LaIrSn in P-62m, 193Ir Mössbauer resonance
functional: r²SCAN
mean isomer shift against Ir metal: 0.70 mm/s